Simulation summary

Crystal, Space group, Case, Functional, Result, experiment
Fe3Si, Pm-3n, -, r2SCAN, net magnetic moment 1.90 μB per atom, "Fe3Si (D0_3 (AlFe3 type), Fm-3m): saturation moment per atom = 1.21 μB (6.5 K)"
beta-ThSi2, -, (10-11) slab, r2SCAN, surface energy 0.97 J/m², -